r2SCAN gives Pt6Sr2BP [R-3m] an electrons per atom (filled shells, Pt 5d) of 9.0, a band centre from the Fermi level (filled shells, Pt 5d) of -3.56 eV, an electrons per atom (filled shells, B 2p) of 2.8, a band centre from the Fermi level (filled shells, B 2p) of -4.95 eV, an electrons per atom (filled shells, P 3p) of 3.7 and a band centre from the Fermi level (filled shells, P 3p) of -5.37 eV. r2SCAN gives SnPtSc [P-62m] an electrons per atom (filled shells, Sn 5p) of 3.0 and a band centre from the Fermi level (filled shells, Sn 5p) of -3.64 eV. r2SCAN gives Ni15Fe4Ta [P4/mmm] an electrons per atom (filled shells, Ta 5d) of 4.2, a band centre from the Fermi level (filled shells, Ta 5d) of -3.80 eV, an electrons per atom (filled shells, Fe 3d) of 6.5, a band centre from the Fermi level (filled shells, Fe 3d) of -3.88 eV, an electrons per atom (filled shells, Ni 3d) of 8.8 and a band centre from the Fermi level (filled shells, Ni 3d) of -2.46 eV. r2SCAN predicts that Rb3Y2InO6 [C2/m] has an electrons per atom (filled shells, Rb 4p) of 5.9, a band centre from the valence band top (filled shells, Rb 4p) of -9.93 eV, an electrons per atom (filled shells, Y 4d) of 1.2, a band centre from the valence band top (filled shells, Y 4d) of -1.65 eV, an electrons per atom (filled shells, In 5s) of 0.7 and a band centre from the valence band top (filled shells, In 5s) of -4.70 eV.